DFT results

Crystal & System & Theory & Remark & Result \\
\hline
clean (110) facet of W & MoCl5 adsorbed on a full inhibitor layer of benzaldehyde (bound by benzaldehyde → C7H5O* + ½ H2; 2.0 per nm²), less one molecule per cell,, slab cell with a surface area of 1.48 nm² & transition-state theory on rev-vdW-DF2//r2SCAN+rVV10 & not checked against measurements; with estimated vibrations & Arrhenius activation energy of molecular desorption (400 °C) 6.10 eV; log10 of the rate constant of molecular desorption in s⁻¹ (250 °C) -40.1; log10 of the rate constant of molecular desorption in s⁻¹ (400 °C) -27.0; log10 of the rate constant of molecular desorption in s⁻¹ (550 °C) -18.7 \\
nitrogen on the oxygen site with added fluorine near the interface of a-Al$_2$O$_3$ on a-InGaZnO$_4$ & within non-crystalline InGaZnO$_4$, 0.2 Å from interface no. 1 & r2SCAN meta-GGA & one site in one model; one charge is only metastable; the glass itself may hold the carrier; the same calculation in HSE06 missed its lab check & transition level above valence band of amorphous InGaZnO4 (-1/-2) 1.60 eV \\
polar orthorhombic (Pca21) Hf0.5Zr0.5O2 with Gd on 12.5% of the cation sites, Ge on 6.25% of the cation sites and compensating vacancies on 3.12% of the O sites & stress-free, one quasi-random Hf13Zr13Gd4Ge2O62 cell & r2SCAN+rVV10 & - & effective coordination number of Gd 6.8; mean bond length of Gd 2.322 Å; effective coordination number of Hf 6.5; mean bond length of Hf 2.125 Å; effective coordination number of Zr 6.3; mean bond length of Zr 2.131 Å \\
F-atom loss on electron ionization of gaseous SiF$_2$(NH$_3$) (products: SiF(NH$_3$)⁺ + F + 2 e⁻) & - & PBE0-D3(BJ)//ωB97X-D3(BJ) & not checked against measurements & thermochemical threshold energy at 0 K 12.33 eV \\